Ga₂S₂Se [No. 44], -1.2% isotropic strain within the (100) plane
functional: PET-MAD-S 1.6 (machine-learned potential)
cell volume per atom: 22 Å³/atom